Computed values

[rVV10] triclinic F₂O₃Te₂ (space group P1̄, no. 2), (001) biaxial strain, ε = +1% (remark: without LO-TO splitting): highest optical phonon frequency at Γ = 663 cm⁻¹
[SevenNet-l3i5+D3(BJ) (machine-learned potential)] YGaCO (space group R-3m), on the lattice of ScGaCO (remark: without LO-TO splitting): highest optical phonon frequency at Γ = 716 cm⁻¹
[r2SCAN] orthorhombic Al₃AsNP (space group Imm2, no. 44), +0.5% uniaxial deformation along [010] (remark: without LO-TO splitting): highest optical phonon frequency at Γ = 533 cm⁻¹
[PBEsol] rhombohedral AsIn₅P₄ (space group R3m, no. 160) (remark: without LO-TO splitting): highest optical phonon frequency at Γ = 327 cm⁻¹
[HSE06] cubic CRu₃Sc (space group Pm3̄m, no. 221) (remark: without LO-TO splitting): highest optical phonon frequency at Γ = 538 cm⁻¹
[PET-OMat-S (machine-learned potential)] orthorhombic CGe₅Si₂ (space group Cmm2, no. 35), under 4 GPa (remark: without LO-TO splitting): highest optical phonon frequency at Γ = 610 cm⁻¹
[PBEsol] orthorhombic GeS₂ (germanium disulphide) (space group Fdd2, no. 43), +0.8% uniaxial deformation along [010] (remark: without LO-TO splitting): highest optical phonon frequency at Γ = 428 cm⁻¹
[r²SCAN+D3(BJ)] monoclinic Al₄S₄SeTe (space group Cm, no. 8), (100) biaxial strain, ε = -1.5% (remark: without LO-TO splitting): highest optical phonon frequency at Γ = 508 cm⁻¹
[PET-OMat-S (machine-learned potential)] hexagonal RbSe₄TlY₂ (space group P6̄m2, no. 187) (remark: without LO-TO splitting): highest optical phonon frequency at Γ = 219 cm⁻¹
[r²SCAN+D3(BJ)] orthorhombic CaMgO₆Pd₂ (space group Amm2, no. 38) (remark: without LO-TO splitting): highest optical phonon frequency at Γ = 697 cm⁻¹
[SevenNet-l3i5 (machine-learned potential)] tetragonal CdO₄Sc₂ (space group P4̄2m, no. 111) (remark: without LO-TO splitting): highest optical phonon frequency at Γ = 638 cm⁻¹
[HSE06] orthorhombic SnTi₅ (space group Cmmm, no. 65) (remark: without LO-TO splitting): highest optical phonon frequency at Γ = 300 cm⁻¹